{"compound": "rhombohedral RhFeSr3O6", "space_group": "R-3c", "method": "r2SCAN meta-GGA", "remark": "the magnetic order is undecided", "maximum local magnetic moment [μB]": 3.86, "μ_0M_s [T]": 0.40, "energy change from FM to the most stable non-FM ordering [meV per magnetic atom]": 0.0}